| Compound | Case | Method | Remark | Result |
|---|---|---|---|---|
| clean Si0.75Ge0.25(001)-2×1, strained to the lattice of Si (−1.0%) | reaction GeH4(g) → GeH3* + H* (dissociative adsorption) at the two atoms of one dimer (bare Si and bare Si), 2.36 nm² cell | HSE06-D3(BJ)//r²SCAN+rVV10 | r2SCAN+rVV10 missed its lab check on barriers; one random arrangement of the alloy | barrier height referenced to the adsorbed state 0.36 eV; apparent activation energy (TS relative to the separated reactants) -0.14 eV; reverse barrier 2.26 eV |
| monoclinic HfO2(001) after amination, with 3.8 bridging NH2 and 3.8 bridging OH per nm² | etch step *Hf + *OH + HCl(g) + H2O(g) → *Hf-Cl + H2O(g) + H2O(g) (HCl turning OH into H2O, with H2O as the proton's relay), 1.06 nm² slab cell | ωB97M-V//r²SCAN+rVV10 | not checked against measurements; a barrierless path may exist; the surface is metastable, as it has a lower form | E(TS) − E(adsorbed state) 0.08 eV; energy of the transition state relative to the isolated reactants -0.63 eV |
| amorphous SiO2 with 1.4 free OH per nm² | etch step (*O)3SiF + HF(g) + HF(g) → (*O)2SiF2 + *OH + HF(g) (HF breaking the Si-O back bond, with a second HF as the proton's relay), at the Si that starts bonded to F at 1.58, O at 1.62, O at 1.64 and O at 1.66 Å, whose 1.66 Å bond breaks, 1.45 nm² cell | r²SCAN+rVV10 | this method missed its lab check on barriers; a lower adsorbed state, with the proton already passed, may exist; one patch of a glass that a learned potential made; one site of one small amorphous model; the surface is metastable, as it has a lower form | E_act (adsorbed reactants → TS) 0.94 eV |
| Si(100)-2×1 slab with one OH on every dimer atom on one side of the row and one H on every dimer atom on the other | reaction O-H* + SiH(NMe2)3 → O-SiH(NMe2)2* + HNMe2 (first ligand exchange), A_cell = 1.18 nm² | r²SCAN+rVV10 | this method missed its lab check on barriers | E_act (adsorbed reactants → TS) 0.37 eV; ΔE‡ relative to separated reactants -0.45 eV; back-reaction barrier from the surface-bound products 1.16 eV; overall activation energy (maximum energy increase from any state to any later state, including desorption) 0.42 eV |
| bare Cu(111) | reaction RuO4 → RuO4* (between the inhibitors) at a full inhibitor layer of butanoic acid (bound by nPrCOOH → C4H7O2* + ½ H2; 6.1 per nm²), less one molecule per cell,, 1.48 nm² cell | optB88-vdW//r²SCAN+rVV10 | not checked against measurements; the adsorbed precursor is ionized, so this holds only at about one per cell; the inhibitors move aside, over an unknown barrier; the top may be a constrained point on the way into the layer | surface reaction barrier starting from the adsorbed state 0.25 eV |
| clean Pt(111) | reaction MoO2Cl2 → MoO2Cl* + Cl*, in-plane cell area 1.07 nm² | rev-vdW-DF2//r²SCAN+rVV10 | r2SCAN+rVV10 missed its lab check on barriers; a higher saddle may lie on the way; a lower path may exist; its electronic state is in doubt; the adsorbed molecule has a nearly broken bond | surface reaction barrier starting from the adsorbed state 0.10 eV |
| otherwise hydrogen-terminated Si(001) 2x1 surface | reaction SiH2CH3* + H* → SiH2* + CH4(g) (elimination from an adsorbed fragment; the group's CH3 leaves with the other site's H) at the two atoms of one dimer (Ge-SiH2CH3 and Ge-H), in-plane supercell area 2.36 nm² | HSE06-D3(BJ)//r²SCAN+rVV10 | not checked against measurements | reaction barrier 2.54 eV |
| clean Ga-adatom GaN(0001)-(2×2) surface | reaction Al(CH3)3(g) → Al(CH3)2* + CH3* (dissociative adsorption; Al(CH3)2 goes to the Ga rest atom and CH3 to the Ga adatom) at an adatom and the nearest rest atom (bare Ga and bare Ga), in-plane supercell area 1.05 nm² | ωB97M-V//r²SCAN+rVV10 | r2SCAN+rVV10 missed its lab check on barriers; a higher saddle may lie on the way; the saddle covers only a later part of the step | energy barrier measured from the start of the path 0.01 eV; apparent activation energy (TS relative to the separated reactants) -1.88 eV; reverse barrier 0.19 eV; effective energy barrier (largest climb from any state to any later state on the path) 0.01 eV |